With r2SCAN, we obtain for Pb4SSe2Te in C2/m, #12 (-1.5% biaxial strain in the (001) plane) a hole effective mass (harmonic mean over directions) of 0.134 m0, a strain-induced change in total energy of 4.193 meV atom⁻¹ and an avg. in-plane stress (+ = tension) of -1.487 GPa.
With r2SCAN, we obtain for Li2MnSnS4 in Pc, #7 a hole effective mass (harmonic mean over directions) of 0.924 m0 and a largest atomic spin magnetic moment of 4.362 μ_B.
With LAK, we obtain for 3R-AgGaO2 (-0.8% uniaxial strain along [0001]) a hole effective mass (harmonic mean over directions) of 0.962 m0, a strain-induced change in total energy of 0.919 meV atom⁻¹ and an applied uniaxial stress (σ > 0 for tension) of -2.633 GPa.
Calculations on Li2ThBi2 in P-3m1, #164 (at 2 GPa) with r2SCAN yield a hole effective mass (harmonic mean over directions) of 0.287 m0.
Calculations on PbMgS2 in Pmmn, #59 with PBEsol yield a hole effective mass (harmonic mean over directions) of 0.390 m0.
With r2SCAN+D4, we obtain for F in R-3m, #166 (at 2 GPa) (remark: doubtful) a hole effective mass (harmonic mean over directions) of 3.846 m0.
Calculations on CaZn2O3 in Immm, #71 (on the lattice of SrZn2O3) with MGGAC (remark: doubtful) yield a hole effective mass (harmonic mean over directions) of 1.179 m0.
With LDA, we obtain for InAl2Sb3 in Imm2 a hole effective mass (harmonic mean over directions) of 0.102 m0.
Calculations on C5N4 in R3c (+6.75% shear strain between [1-100] and [11-20]) with HSE06+D3 (remark: doubtful) yield a hole effective mass (harmonic mean over directions) of 3.079 m0.
Calculations on Pb2CaB6O12 in R-3 (-0.75% biaxial strain in the (0001) plane) with r2SCAN+rVV10 yield a hole effective mass (harmonic mean over directions) of 1.491 m0, a strain-induced change in total energy of 1.052 meV atom⁻¹ and an avg. in-plane stress (+ = tension) of -1.523 GPa.
Calculations on CdHgZn6Te8 in Cm, #8 (+3% uniaxial strain along [010]) with r2SCAN yield a hole effective mass (harmonic mean over directions) of 0.272 m0, a strain-induced change in total energy of 4.436 meV atom⁻¹ and an applied uniaxial stress (σ > 0 for tension) of 1.578 GPa.
With LDA, we obtain for ilmenite-type ZnTiO3 (-1% uniaxial strain along [0001]) (remark: doubtful) a hole effective mass (harmonic mean over directions) of 1.420 m0.
With LDA, we obtain for Rb2MgBr2Cl2 in I4/mmm, #139 (on the lattice of Cs2MgBr2Cl2) a hole effective mass (harmonic mean over directions) of 1.892 m0.
Calculations on Cu2GaAlS4 in I-4, #82 (+3% uniaxial strain along [110], other dimensions held) with r2SCAN yield a hole effective mass (harmonic mean over directions) of 0.692 m0, a strain-induced change in total energy of 6.919 meV atom⁻¹ and an applied uniaxial stress (σ > 0 for tension) of 4.109 GPa.
Calculations on Ag2S in Cmcm, #63 with OFR2 yield a hole effective mass (harmonic mean over directions) of 0.511 m0. Experiment gives Ag2S (α, monoclinic, P21/c) a hole mass of 7.8 m_e (density-of-states).
With PBEsol, we obtain for ZrGe4SiN8 in I-4, #82 (remark: doubtful) a hole effective mass (harmonic mean over directions) of 2.639 m0.